formula  case  method  length of the vanadium–oxygen bond to the ligand [angstrom]  V–oxo bond length [angstrom]  V–O(hydroxide) bond distance [angstrom]  shortest V–OH2 bond length [angstrom]  largest V–Ow bond distance [angstrom]
neutral complex [VO(O2)(OH)(H2O)3] in water  distorted pentagonal bipyramidal, singlet, ligand bound by 2 O; ligand, in any protonation state: peroxide  B3LYP-D4/C-PCM with no outer waters  1.876  1.583  1.898  2.146  2.407